Q: What does HSE06-D3(BJ)//r2SCAN+rVV10 give for the reaction O-H* + Ta(NMe2)5 → O-Ta(NMe2)4* + HNMe2 (first ligand exchange) on amorphous HfO2 with 6.7 OH/nm² (1.19 nm² slab cell) (remark: r2SCAN+rVV10 missed its lab check on barriers; a barrierless path may exist; a more strongly bound state lies off this path; one patch of a glass that a learned potential made)?
A: The activation energy with respect to the adsorbed reactant is 0.11 eV.

Task: estimate the PBE0-D3(BJ) result for the gas-phase reaction Ta(O)Et3 → Ta(O)Et2 + Et.
Answer: Ta-C internuclear distance to the outgoing ligand in the undissociated reactant 2.151 Å, total Wiberg-Mayer bond order to the leaving ligand 0.87, inverse compliance constant of the breaking bond 218 N/m, q_Bader(leaving ligand) in the reactant -0.48 e and electronic dissociation energy to frozen fragments 360 kJ/mol

Task: estimate the HSE06-D3(BJ)//r2SCAN+rVV10 with a CCSD(T) cluster correction result for the etch step (*O)3Si(CH3) + H2O(g) → (*O)2Si(CH3)(OH) + *OH (H2O breaking the Si-O back bond) on amorphous SiO2 with a surface Si-CH3 density of 4.1 nm⁻² (initial coordination shell of the reacting Si: 3 O at 1.61, 1.64 and 1.66 Å plus 1 C at 1.84 Å, scissile bond 1.66 Å, supercell area 1.45 nm²) (remark: not checked against measurements; may include the release of crowding strain; one patch of a glass that a learned potential made; one site of one small amorphous model).
Answer: product energy relative to the separated reactants -1.01 eV

Q: What does PBEsol give for migration of the Zn_Cu–v_Cu pair in Cu (path: the lowest for long-range travel)?
A: The migration barrier Em is 0.82 eV.

Q: What does B3LYP-D4/C-PCM with no outer waters give for aqueous [CrO2(H3SiO4)(OH)] (tetrahedral, singlet, ligand bound by 1 O, protonated at O ×3; ligand, in any protonation state: silicate)?
A: The Cr–O bond distance to the ligand is 1.737 Å, the shortest bond length from Cr to oxo is 1.562 Å, the longest bond length from Cr to oxo is 1.567 Å and the Cr–O(hydroxide) bond distance is 1.739 Å.

Q: What does r2SCAN on r2SCAN+rVV10 geometries give for a Zn atom (in CH3Zn; bonded to C, and to Si of the surface) of reacted ZnMe2 (split into CH3Zn (on Si) and CH3 (on Si)) on unpassivated silicon (100) in the p(2×2) tilted-dimer structure (areal coverage of 0.85 per square nanometer) (remark: other products may be lower)?
A: The Q_Bader of Zn (ground state) is 0.50 e, the Zn Bader charge (core-hole state, incl. hole charge) is 0.80 e and the gain in QTAIM electron population of the adsorbate due to the core hole (exaggerates the charge transfer) is 0.55.

Q: What does harmonic transition-state theory on RPBE//rev-vdW-DF2 give for the surface reaction CH3NH* → CH3N* + H* on the Al-terminated γ-TiAl(110) surface?
A: The log10 of the rate constant of the forward reaction in s⁻¹ at 200 °C is 3.7, the log10 of the rate constant of the forward reaction in s⁻¹ at 300 °C is 5.4, the log10 of the rate constant of the forward reaction in s⁻¹ at 400 °C is 6.5 and the log10 of the reverse rate constant in s⁻¹ at 300 °C, per site at unit coverages is 1.7.

Task: estimate the r2SCAN result for indium and tantalum co-doped ZrO2, antipolar orthorhombic phase (Pbca), at 3.12% and 3.12% of cation sites, respectively (zero external stress, random alloy modelled by one Zr30InTaO64 SQS) (remark: not checked against measurements).
Answer: smallest pseudocubic lattice constant 5.042 Å, length of the middle pseudocubic axis 5.096 Å and largest of the three pseudocubic cell lengths 5.265 Å

Task: estimate the r2SCAN+rVV10 result for the reaction O-Hf(NEtMe)3* + H2O → O-Hf(NEtMe)2(OH)* + HNEtMe (co-reactant's ligand exchange; following O-H* + Hf(NEtMe)4 → O-Hf(NEtMe)3* + HNEtMe; the grafted Hf is bonded to two O of the surface) on hydroxylated monoclinic ZrO2(-111), with 4.5 bridging OH per nm² (1.33 nm² cell).
Answer: transition-state Bader charge of the reacting Hf atom 2.56 e, transition-state Bader charge of the reacting N atom -1.25 e, transition-state Bader charge of the reacting O atom -1.23 e and transition-state Bader charge of the reacting H atom 0.56 e

Task: estimate the ωB97M-V//ωB97X-D3(BJ) result for the exchange reaction SiH(CH3)3(g) + Si2H6(g) → SiH2(CH3)2(g) + CH3SiH2SiH3(g) (remark: not checked against measurements).
Answer: ΔHr(T = 298 K) 6.2 kJ/mol, Gibbs free energy of the products relative to the reactants at 100 °C and 1 bar -0.6 kJ/mol, Gibbs free energy of the products relative to the reactants at 200 °C and 1 bar -2.1 kJ/mol, Gibbs free energy of the products relative to the reactants at 300 °C and 1 bar -3.7 kJ/mol and Gibbs free energy of the products relative to the reactants at 400 °C and 1 bar -5.1 kJ/mol

Q: What does harmonic transition-state theory on rev-vdW-DF2 give for the reaction Ru(dmbd)(CO)3* → Ru(dmbd)(CO)2* + CO* on Ru(0001) precovered with 7.5 H per nm² (1.59 nm² cell, dmbd: 2,3-dimethylbutadiene) (remark: this method missed its lab check on clean surfaces' barriers; may be too fast, as any rise to the separated fragments isn't counted)?
A: The log10 of the reactive uptake coefficient at 300 °C, excluding site blocking by the layer is 0.0.

Q: What does HSE06 (relaxed in HSE06) give for F on O's site in amorphous In-Zn oxide (In:Zn = 1:2) (mean over sites) (remark: a learned potential made the glass; not checked against measurements)?
A: The energy of the oxygen vacancy filling reaction with half a molecule of F2 (defect charge +2 unfilled and +1 filled, Fermi level at the conduction band minimum, negative if favoured) is -3.93 eV.

Q: What does transition-state theory on optB88-vdW//r2SCAN+rVV10 (no better than guessing on published processes) give for the initial uptake of SiHCl3 with no inhibitor on Si0.5Ge0.5(100)-(2×1), with one Cl on each dimer atom versus amorphous SiO2 with 4.1 OH per nm² (gas-phase precursor at a pressure of 10 Pa) (remark: r2SCAN+rVV10 missed its lab check on sticking probabilities; first steps on ideal surfaces, not a film's selectivity; one patch of a glass that a learned potential made; the limits are for a further step that takes 1 s or no time; the slab has a lower form; this approach missed its lab check on selectivity; uptake on Cl-terminated SiGe may be too low)?
A: The log10[r_uptake(Cl-terminated SiGe)/r_uptake(SiO2)] at 400 °C (lower bound) is -19.2, the log10[r_uptake(Cl-terminated SiGe)/r_uptake(SiO2)] at 500 °C (lower bound) is -18.2, the log10[r_uptake(Cl-terminated SiGe)/r_uptake(SiO2)] at 600 °C (lower bound) is -17.5, the upper bound on the base-10 logarithm of the ratio of the uptake rate on chlorine-passivated SiGe to that on SiO2 at 400 °C is -7.9, the upper bound on the base-10 logarithm of the ratio of the uptake rate on chlorine-passivated SiGe to that on SiO2 at 500 °C is -6.7 and the upper bound on the base-10 logarithm of the ratio of the uptake rate on chlorine-passivated SiGe to that on SiO2 at 600 °C is -5.7.

Q: What does r2SCAN ΔSCF give for an O atom (neighbours In at 2.06 Å (which has 5 O), In at 2.09 Å (6 O), In at 2.10 Å (5 O)) in amorphous In-Ga-Zn-O (In:Ga:Zn = 10:1:1) (quenched sample no. 1, free of defects) (remark: not checked against measurements; a learned potential made the glass)?
A: The ΔEB(O 1s) with respect to the pristine-film O average is 0.01 eV.

Task: estimate the HSE06 on r2SCAN geometries result for an O atom (bonded to 1 In and 2 Ga; 3.69 Å from the defect) at an O vacancy (charge +2; the missing O was bonded to 2 In and 1 Zn; nearest metals In at 2.2 Å, In at 2.4 Å, Zn at 2.6 Å, Zn at 3.7 Å and Zn at 3.7 Å) in amorphous InGaZnO4 of low density (5.53 g/cm³) (remark: such values missed their lab check; a learned potential made the glass).
Answer: NQCC C_Q for ¹⁷O 6.16 MHz

Task: estimate the harmonic transition-state theory on rev-vdW-DF2 result for the reaction Ru(dmbd)* → Ru* + dmbd* on Al-terminated RuAl(100) (dmbd: 2,3-dimethylbutadiene) (remark: this method missed its lab check on barriers; DFT didn't follow the whole path).
Answer: log10 of the rate constant of the forward reaction in s⁻¹ at 200 °C -1.4, log10 of the rate constant of the forward reaction in s⁻¹ at 300 °C 0.9, log10 of the rate constant of the forward reaction in s⁻¹ at 400 °C 2.5 and log10 of the reverse rate constant in s⁻¹ at 300 °C, per site at unit coverages 7.4